First-principles data

crystal  case  method  remark  result
otherwise H-covered Si(001)-2×1  band of the symmetric Ge-H stretch of GeH3 bonded to Si (one mode per cell) at the reacting site after the step Ge2H6(g) → GeH3* + GeH3* (at neighbouring atoms of two dimers in one row (bare Si and bare Ge)), 2.4 nm² cell  PBEsol  not checked against measurements; the product may have lower forms; rough, from few k-points  IR intensity per cell summed over both in-plane directions 79 km/mol
SiO<sub>2</sub>(101) (α-cristobalite, 4.9 single silanols/nm²)  band of the bend of OH bonded to Si (mixed with the Si-O stretch of OH bonded to Si; motion of the slab's own bonds; 4 modes per cell) at the reacting site before the step O-H* + SiMe2(NMe2)2 → O-SiMe2(NMe2)* + HNMe2, supercell cross-section 1.6 nm²  PBEsol  not checked against measurements; rough, from few k-points  IR intensity per cell summed over both in-plane directions 310 km/mol
β-Si3N4(0001) with 6.0 NH2 and 6.0 NH per nm²  band of the antisymmetric N-H stretch of hydrogen-bonded NH2 bonded to Si (the lower in wavenumber of 2 such; 3 modes per cell) at the reacting site after the step N-MoF5* + NH3 → N-MoF4(NH2)* + HF (earlier: MoF6 binds at N-H and loses F as HF; one surface proton had also moved), 1.5 nm² cell  rev-vdW-DF2  not checked against measurements; the product may have lower forms  IR intensity per cell with the field normal to the surface 32 km/mol
hydroxylated wurtzite ZnO(10-10), with 3.0 terminal OH, 3.0 bridging OH and 3.0 H2O per nm²  band of the scissor of OH2 bonded to Zn (4 modes per cell), 1.3 nm² cell  PBEsol  not checked against measurements; rough, from few k-points  IR intensity per cell summed over both in-plane directions 190 km/mol
GaN(0001) with Ga on-top site coverages θ(NH<sub>2</sub>) = 0.75 and θ(NH<sub>3</sub>) = 0.25  band of the scissor of NH2 bonded to Ga (mixed with the antisymmetric deformation of NH3 bonded to Ga; the highest in wavenumber of 4 such; one mode per cell), supercell cross-section 1.0 nm²  r²SCAN+rVV10  not checked against measurements; the slab has an unscreened polarization field  IR intensity per cell with the field normal to the surface 11 km/mol
hydroxylated monoclinic HfO<sub>2</sub>(-111) with terminal and bridging OH densities of 2.3 and 2.3 nm⁻² respectively  band of the O-H stretch of hydrogen-bonded OH bonded to two Hf (one mode per cell) at the reacting site after the step O-H* + SiMe2(NMe2)2 → O-SiMe2(NMe2)* + HNMe2, supercell cross-section 1.3 nm²  rev-vdW-DF2  not checked against measurements; the product may have lower forms  IR intensity per cell with the field normal to the surface 27 km/mol
surface-hydroxylated α-Al<sub>2</sub>O<sub>3</sub>(0001) with bridge-bonded OH at an areal density of 15.3 nm⁻²  band of the bend of OH bonded to two Al (the 4th highest in wavenumber of 4 such; one mode per cell) at the reacting site after the step O-H* + O-HfCl3* → (O)2HfCl2* + HCl (earlier: HfCl4 binds at O-H and loses Cl as HCl), supercell cross-section 1.4 nm²  r²SCAN+rVV10  not checked against measurements; the product may have lower forms; less sure, as it couples to atoms that were held  IR intensity per cell with the field normal to the surface 0.2 km/mol
(OH + H)/Ge(100)-(2×1) with one pair on every dimer and all pairs oriented alike along the row  band of the Ge-O stretch of O bonded to Ge and Hf (mixed with the Hf-O stretch of O bonded to Ge and Hf; motion of the slab's own bonds; the lower in wavenumber of 2 such; one mode per cell) at the reacting site after the step O-H* + Hf(NMe2)4 → O-Hf(NMe2)3* + HNMe2, supercell cross-section 1.3 nm²  PBEsol  not checked against measurements; the product may have lower forms  IR intensity per cell with the field normal to the surface 0.3 km/mol